Formula, Symmetry, System, Functional, Density of states within about 0.2 eV of the Fermi level [states/eV per atom]
HfSeTe, P21/m, -, LDA, 0.143
CoPdGe2Si2, R3m, "(11-20) surface, 4.0 Å slab", PBEsol, 0.511